First-principles data

rocksalt PuSb, (110) face, 10.9 Å film by BLYP → magnetic moment 2.53 μ_B/atom
EuPd₃, film, in (111) orientation,, about 7 Å thick by HSE03 → magnetic moment 1.70 μ_B/atom
BaYb₂NiO₅ (Immm, No. 71) by PBEsol+SOC (remark: 4f moments left out) → magnetic moment 0.12 μ_B/atom
LaCr2SiGeC (P4mm) by HSE06 → magnetic moment 0.62 μ_B/atom
Mn₂SnF₆ (P-31m, No. 162), (11-20) face, 11.1 Å film by r2SCAN → magnetic moment 1.11 μ_B/atom
LiTiTe2 (P-3m1) by PBEsol → magnetic moment 0.12 μ_B/atom
Sr2FeO3 (Immm) by HISS → magnetic moment 0.67 μ_B/atom
Fe₁₀Si, film, in (100) orientation,, about 10 Å thick, with Ni for the outermost Fe by optB88-vdW → magnetic moment 1.98 μ_B/atom